Simulation summary

MgHg2PbO4 in Pmmm, at 3 GPa by WC (remark: doubtful) -> mean density of states in a window of roughly ±0.2 eV centred on E_F 0.116 states/eV per atom
Sc2PBr in P4/mmm, at a pressure of 12 GPa by GGA-PBE -> mean density of states in a window of roughly ±0.2 eV centred on E_F 1.106 states/eV per atom, mean Fermi speed 2.876 10⁵ m/s
LiNi3Cu3Sn in Amm2, ε_biax = -2.4% in the (100) plane, all other strains zero by LDA -> mean density of states in a window of roughly ±0.2 eV centred on E_F 0.433 states/eV per atom, energy difference ΔE with respect to the unstrained lattice 16.62 meV/atom, avg. in-plane stress (+ = tension) -10.22 GPa
W4BSe in I-4m2 by r²SCAN+rVV10 -> mean density of states in a window of roughly ±0.2 eV centred on E_F 0.749 states/eV per atom